Calculated properties

We ran optB88-vdW//rev-vdW-DF2 on Mo(CH3C(CH2)(CH3)N) adsorbed on Si-terminated hexagonal MoSi2(10-11) (remark: the same calculation in rev-vdW-DF2 missed its lab check) and found that its E_form using solid Mo and CH4, NH3 and H2 gases as references is 2.56 eV.

When Ru(acac)(CO)2/Ru(10-15) (acac: acetylacetonate) is calculated with rev-vdW-DF2 (remark: this method missed its lab check; some starts fell apart, so it may be short-lived), the E_form using solid Ru and CH4, H2O and H2 gases as references is 5.30 eV.

We ran RPBE//rev-vdW-DF2 on adsorbed PH on Mo(110) (remark: the same calculation in rev-vdW-DF2 missed its lab check) and found that its formation energy ΔEf with respect to gaseous PH3 and H2 is -1.94 eV.

When Ta(N(CH3)2)(NH3) adsorbed on N-terminated ε-TaN(10-11) is calculated with RPBE//rev-vdW-DF2 (remark: the same calculation in rev-vdW-DF2 missed its lab check), the E_form using solid Ta and CH4, NH3 and H2 gases as references is 1.34 eV.

When P2 adsorbed on Rh(111) is calculated with optB88-vdW//rev-vdW-DF2 (remark: the same calculation in rev-vdW-DF2 missed its lab check; a pose with a barely broken bond is lower; some starts fell apart, so it may be short-lived), the formation energy ΔEf with respect to gaseous PH3 and H2 is -3.38 eV.

We ran DD-PBE0 on an interstitial O2 molecule in amorphous In-Ga-Zn oxide (In:Ga:Zn = 5:1:3) (at a site beside a void where it rests at charge 0 as a triplet O2 molecule, with O bonded to Zn at 2.47 Å, In at 2.64 Å, and O bonded to Zn at 2.40 Å, Fermi level at the conduction band minimum, against O2 gas) (remark: a learned potential made the glass; not checked against measurements, and a related check on crystals missed; without dispersion; one site in one model; includes a lasting rearrangement of the glass) and found that its formation energy of the defect in the -1 charge state is 0.51 eV.

When CH2CH on the Sc/Si-terminated ScSi(010) surface (c < a < b setting) is calculated with r2SCAN+rVV10//rev-vdW-DF2 (remark: the same calculation in rev-vdW-DF2 missed its lab check), the formation energy ΔEf with respect to gaseous CH4 and H2 is 2.14 eV.

We ran HISS on an N vacancy near the interface of Si3N4 on the polar faces of GaN (depth 4.0 Å in a-Si3N4 from interface 2 with the N face (000-1) of GaN, site with 3 Si neighbours, EF = EV(GaN), referenced to isolated N2 molecules) (remark: one site in one model; the defect moves or rebonds away from this site; not checked against measurements) and found that its formation energy, charge state -1 is 6.16 eV.